With r2SCAN+U, we obtain for Cu3W2O9 (space group Pnma, No. 62) a shear modulus of elasticity of 30 GPa and a Young's modulus (Y) of 75 GPa.
Calculations on PtAlGe (space group F-43m, No. 216) with r²SCAN yield a V/N of 17.3 Å^3/atom.
With r²SCAN, we obtain for NaLiB2C2 (space group P-6m2, No. 187) a calculated band gap Eg of 1.20 eV.
Calculations on Cd(ClO4)2 (space group P-3, No. 147) with optB86b-vdW yield a heat of formation of -0.20 eV atom⁻¹.
With r²SCAN, we obtain for Ruddlesden–Popper Ba3Zr2O7 a V/N of 16.1 Å^3/atom.
Calculations on DyHg7 (space group I4/mmm, No. 139) with r²SCAN yield a V/N of 23.8 Å^3/atom.
Calculations on Ir4Pt4BeSi3 (space group P-43m) with r²SCAN yield a magnetic moment of 0.00 μB/atom.
Calculations on YSc6Se8 (space group Fm-3m, No. 225) with r²SCAN yield a heat of formation of -1.92 eV atom⁻¹.
Calculations on SrGe7N10 (space group Pc, No. 7) with HSE yield a heat of formation of -0.17 eV atom⁻¹.
With HSEsol, we obtain for OF2 (space group Aea2) a V/N of 20.5 Å^3/atom.
Calculations on BiTa7O19 (space group P-6c2, No. 188) with r2SCANh yield a calculated band gap Eg of 4.32 eV.
Calculations on ZnGa2GeAs4 (space group I-42m) (carriers: both) with PBEsol, with HSE06's band energies (remark: not converged) yield an ab-plane electron mobility μe for tetragonal, trigonal or hexagonal symmetry of 9300 cm²/(V s), a μ(m*_DOS/m0)^(3/2) for electrons of 240 cm²/(V s), an electron momentum relaxation time of 500 fs and an ambipolar charge-carrier mobility (μ_amb) of 1127 cm²/(V s).
With r²SCAN, we obtain for the (131) surface of Ta5W2Mo2B2 (space group Cmmm) a surface energy γ of 3.31 J/m^2.
With HSE, we obtain for BeGeP2 (space group Pna2_1, No. 33) a calculated band gap Eg of 1.47 eV.
With the Boltzmann equation for a metal (r2SCAN, scaled by Ziman's formula, with PBEsol's spin-orbit correction), we obtain for Hf4CN3 (space group Pm-3m, No. 221) (spin-orbit: if heavy) a ρph(77 K) from Ziman's formula (r2SCAN, with any SOC correction) of 1.84 μΩ-cm.
With HSE, we obtain for RbTlZnSiTe4 (space group I222, No. 23) a V/N of 33.0 Å^3/atom.